Computed values

At the PBEsol level, HgCaBr₂ [#166] (remark: without LO-TO splitting) shows an ω_max(Γ) of 242 cm-1.
At the HSE03+SOC level, TiAgZnAl [F-43m] (remark: without LO-TO splitting) shows an ω_max(Γ) of 232 cm-1.
At the PET-OMat-S (machine-learned potential) level, TiAgZn2 [Fm-3m] (remark: without LO-TO splitting) shows an ω_max(Γ) of 223 cm-1.
At the r2SCAN level, PtAg2Zn3 [P4/mmm] (remark: without LO-TO splitting) shows an ω_max(Γ) of 195 cm-1.
According to PBEsol, Co₂YSiSb [#107] (remark: without LO-TO splitting) has an ω_max(Γ) of 399 cm-1.
According to PBEsol, Al₂TeSe₄ [#87] (remark: without LO-TO splitting) has an ω_max(Γ) of 403 cm-1.
At the PBEsol level, AlGa₂CuIr₂Ti₃ [#38] (remark: without LO-TO splitting) shows an ω_max(Γ) of 350 cm-1.
At the PBEsol level, Pt₄VMnTa₂ [#65] (remark: without LO-TO splitting) shows an ω_max(Γ) of 257 cm-1.
According to PET-MAD-S 1.6 (machine-learned potential), CdZn3Se2Te2 [Pm] (-3.6% biaxial strain in the (010) plane, other dimensions held) (remark: without LO-TO splitting) has an ω_max(Γ) of 237 cm-1.
At the HSE06 level, TiAuZn2 [Fm-3m] (remark: without LO-TO splitting) shows an ω_max(Γ) of 241 cm-1.
At the rVV10 level, ordered Hf₀.₂₅Zr₀.₇₅Cl₂ [#160] (remark: without LO-TO splitting) shows an ω_max(Γ) of 324 cm-1.
At the HSE12 level, PtMn [Pm-3m] (remark: not the ground state; without LO-TO splitting) shows an ω_max(Γ) of 211 cm-1.
At the optPBE-vdW level, CuIn₂Co [#123] (remark: not the ground state; without LO-TO splitting) shows an ω_max(Γ) of 162 cm-1.
At the MACE-MPA-0 (machine-learned potential) level, AuKNaP [#40] (remark: without LO-TO splitting) shows an ω_max(Γ) of 309 cm-1.
At the PET-MAD-S 1.6 (machine-learned potential) level, PtMgSrGe₂ [#119] (+0.75% isotropic strain within the (001) plane) (remark: without LO-TO splitting) shows an ω_max(Γ) of 284 cm-1.
According to r2SCAN, YCsTe₂ [#160] (remark: without LO-TO splitting) has an ω_max(Γ) of 179 cm-1.
At the PBEsol level, PtAu₇ [#225] (remark: without LO-TO splitting) shows an ω_max(Γ) of 162 cm-1.
At the HSEsol level, Li3Ga [Fm-3m] (-2.4% biaxial strain in the (110) plane) (remark: without LO-TO splitting) shows an ω_max(Γ) of 425 cm-1.
At the r²SCAN+D3(BJ) level, TaBS [#166] (at the lattice parameters of TaBSe) (remark: without LO-TO splitting) shows an ω_max(Γ) of 652 cm-1.
According to SevenNet-l3i5 (machine-learned potential), ordered Hg₀.₂Cd₀.₈Se₀.₂Te₀.₈ [#160] (+0.75% isotropic strain within the (0001) plane) (remark: without LO-TO splitting) has an ω_max(Γ) of 164 cm-1.
According to MACE-MPA-0 (machine-learned potential), IrMoSi [#74] (remark: without LO-TO splitting) has an ω_max(Γ) of 318 cm-1.
At the MACE-MPA-0 (machine-learned potential) level, Al₂B₂NAs₃ [#8] (remark: without LO-TO splitting) shows an ω_max(Γ) of 780 cm-1.
At the r2SCAN level, ordered Cd₀.₇₅Zn₀.₂₅S₀.₂₅Te₀.₇₅ [#160] (+3% biaxial strain in (112̄0), no Poisson relaxation) (remark: without LO-TO splitting) shows an ω_max(Γ) of 248 cm-1.
According to PET-OMat-S (machine-learned potential), In3GaP3Sb [R3m] (remark: without LO-TO splitting) has an ω_max(Γ) of 332 cm-1.